DFT results

r2SCAN run on cubic GaRhCoTi (space group #216) finished: titanium 3d occupation number per atom = 2.8, E_F-referenced center of mass of the occupied Ti 3d partial DOS = -2.60 eV, cobalt 3d occupation number per atom = 7.8, E_F-referenced center of mass of the occupied Co 3d partial DOS = -2.32 eV, rhodium 4d occupation number per atom = 8.3, E_F-referenced center of mass of the occupied Rh 4d partial DOS = -3.36 eV
r2SCAN run on Cs2NaCrH6 (space group P-3m1) finished: pressure coefficient of the band gap dE_g/dP = 96.6 meV/GPa, calculated bandgap volume deformation potential α_V = -1.11 eV, calculated slope of the minimum direct gap vs. ln(V/V_0) = -1.14 eV, volume scaling exponent of the magnetic moment = 0.03, bulk modulus = 11.5 GPa
r2SCAN run on tetragonal AuFe₄ (space group #87) finished: Fe-3d N(E_F) per eV per Fe atom = 0.56, Au-5d N(E_F) per eV per Au atom = 0.15
r2SCAN run on rhombohedral In₂Pd₄MgSc (space group #166) finished: indium 5p occupation number per atom = 2.5, E_F-referenced center of mass of the occupied In 5p partial DOS = -3.12 eV
r2SCAN run on trigonal TaPdAcO₆ (space group #163) finished: average QTAIM charge of Pd = 1.51 e, average QTAIM charge of Ac = 2.43 e, average QTAIM charge of Ta = 3.01 e, average QTAIM charge of O = -1.16 e
r2SCAN with spin–orbit coupling run on tetragonal Bi₂Sr₂Ba₂S (space group #139) finished: spin splitting of the valence band = 0.00 meV, k-linear spin-splitting coefficient of the valence band = 0.00 eV Å, spin splitting of the conduction band = 0.00 meV, SOC-induced spin-splitting parameter α (conduction band) = 0.00 eV Å
r2SCAN+rVV10 shifted to the HSE06 gap run on tetragonal CdAg₂Cl₄ (space group #121) finished: RI at 589 nm (polarization ⊥ c) = 1.86, refractive index n in the crystallographic c direction at λ = 589 nm = 1.91
r2SCAN+rVV10 run on monoclinic Np₂PbRb₂Se₆ (space group #12), 237Np nuclear gamma resonance (NGR) spectrum finished: isomer shift (IS) at the Np site relative to NpAl₂ = -1 mm/s
r2SCAN run on tetragonal Al₇ZnCa₂ (space group #99) finished: reflectance at a wavelength of 450 nm = 65 %, reflectance at a wavelength of 550 nm = 61 %, reflectance at a wavelength of 633 nm = 59 %, reflectance at a wavelength of 650 nm = 58 %
r2SCAN run on Cs2NpBr4F2 (space group C2/m), 237Np Mössbauer spectrum finished: isomer shift (IS) at the Np site relative to NpAl₂ = -5 mm/s
r2SCAN run on tetragonal PdV₂Ti₂ (space group #139) finished: Ti-3d N(E_F) per eV per Ti atom = 0.77, V-3d N(E_F) per eV per V atom = 1.08, Pd-4d N(E_F) per eV per Pd atom = 0.16
HSE06 run on monoclinic Np₃HoNa₄N₈ (space group #12) (remark: 4f levels left out) finished: calculated energy gap = 0.00 eV
r2SCAN run on Y2Co2In (space group Immm) finished: 400–700 nm absorption cross section per volume of a sphere in water in the small-particle limit = 18 μm²/μm³, 700–1350 nm absorption cross section per volume of a sphere in water in the small-particle limit = 5.4 μm²/μm³
r2SCAN+rVV10 run on trigonal Ge₂Sb₂Se₅ (space group #164) finished: m*_DOS (electrons) = 0.21 m0, conduction band effective density of states N_c at room temperature = 2.4e+18 cm^-3, energy difference between the first and second conduction bands = 0.41 eV, effective hole mass = 0.21 m0, effective hole mass for density of states calculations = 0.21 m0, effective density of states at the valence band edge at room temperature = 2.4e+18 cm^-3
r2SCAN run on rhombohedral Ta₃TiMg₄N₈ (space group #166) finished: average QTAIM charge of Mg = 1.73 e, average QTAIM charge of Ti = 1.92 e, average QTAIM charge of Ta = 2.33 e, average QTAIM charge of N = -1.98 e
r2SCAN run on hexagonal In₂ZnY₆ (space group #189) finished: D(E_F) = 0.58 per eV per atom
r2SCAN+rVV10 run on triclinic C₂₀H₁₃N₃S (space group #2) finished: main component V_zz of the EFG tensor at S = 17.7 ×10²¹ V/m², η_Q(S) = 0.88, unsigned quadrupole coupling constant (QCC) of S = 29.8 MHz, S NQR frequency ν_NQR (highest line) = 16.7 MHz
r2SCAN+rVV10 run on monoclinic Sr₆As₂PN (space group #14) finished: hole eff. mass (2° from ab-plane normal) = 1.4 m0, m*_h,b = 3.2 m0, hole mass 2° off the a-axis = 3.4 m0
r2SCAN run on monoclinic CuLaSe₂ (space group #14) finished: effective mass of electrons at an angle of 26° to the normal of the ab plane = 0.35 m0, electron effective mass along [010] = 0.40 m0, m_e* (26° from [100]) = 1.5 m0
r2SCAN run on orthorhombic Ir₅NbTi₆ (space group #71) finished: heat of formation = -0.86 eV per atom
r2SCAN run on orthorhombic In₂PtY (space group #63) finished: main component V_zz of the EFG tensor at Y = 7.52 ×10²¹ V/m², η_Q(Y) = 0.93, main component V_zz of the EFG tensor at In = 7.75 ×10²¹ V/m², η_Q(In) = 0.03, unsigned quadrupole coupling constant (QCC) of In = 145 MHz, In NQR frequency ν_NQR (highest line) = 24.1 MHz
r2SCAN run on tetragonal CuZrY₂ (space group #123) finished: volume scaling exponent of the magnetic moment = 8.84, bulk modulus = 64.4 GPa
r2SCAN run on tetragonal InCo₄La₂Ge₃ (space group #115) finished: plasma energy ħω_p = 3.19 eV, √⟨v_F²⟩ = 3.61 ×10⁵ m/s, electrical resistivity times electron MFP = 18.9 ×10⁻¹⁶ Ω m², smallest principal plasma frequency = 2.50 eV, highest plasma frequency ω_p in any direction = 3.48 eV, product of resistivity and electron mean free path along the most favourable axis = 16.2 ×10⁻¹⁶ Ω m²
r2SCAN run on orthorhombic RhSrSb (space group #62) finished: plasma energy ħω_p = 3.32 eV, √⟨v_F²⟩ = 4.05 ×10⁵ m/s, electrical resistivity times electron MFP = 19.3 ×10⁻¹⁶ Ω m², smallest principal plasma frequency = 2.86 eV, highest plasma frequency ω_p in any direction = 3.99 eV, product of resistivity and electron mean free path along the most favourable axis = 14.1 ×10⁻¹⁶ Ω m²